(001) monoclinic BaNi2As2 surface (No. 12), d_slab = 3.9 Å | PBE | surface formation energy 0.61 J m-2
(11-20) rhombohedral In4AlPAs4 surface (No. 160), d_slab = 6.4 Å | PET-MAD-S 1.6 (machine-learned potential) | surface formation energy 0.68 J m-2
SnPtSSe3 (P3m1), neutral Li interstitial, 24-atom cell, from the pure elements | PET-OMAD-S (machine-learned potential) (remark: doubtful: it includes the strain energy of another functional's geometry) | defect formation energy -1.53 eV
(110) rutile MgF2 surface, d_slab = 13.1 Å | PET-MAD-S 1.6 (machine-learned potential) | surface formation energy 0.77 J m-2
Mg2Cd3Te5 (P1), Cl substituting for Te (site 5 of 5), 1 in 15 | LDA (remark: doubtful) | total magnetic moment per cell 0.444 Bohr magnetons | maximum local spin moment 0.052 Bohr magnetons
TaW3S6Te2 (P3m1), neutral Te vacancy (next to 3 W), 36-atom cell, from the pure elements | MACE-MPA-0 (machine-learned potential) (remark: doubtful: it includes the strain energy of another functional's geometry) | defect formation energy 0.48 eV
WSTe (P-3m1), sheet, 2 layers | PBE+D3(BJ) | average distance from each atom to its closest neighbor 2.524 Å | thickness between the outermost atoms 9.732 Å | mean spacing of neighbouring layers 6.182 Å
ZrSnS4 (P2/m), sheet, 2 layers | LDA | ionization potential 6.70 eV
SnSiO4 (P21/c) | SCAN | CBM effective mass 0.31 m_0
SnGeSb2 (R3m), (11-20) surface, 9.7 Å film | MACE-MPA-0 (machine-learned potential) | surface formation energy 0.21 J m-2
Sn4S7Se (P1) | HSE06@PBE | computed largest energy gap near the Fermi level 1.673 eV | computed HOMO-LUMO energy gap ΔEHL 1.673 eV
hexagonal SnSSe (No. 186), freestanding sheet, 4-layer stack | HSE06@PBE | computed Eg (direct) 1.484 eV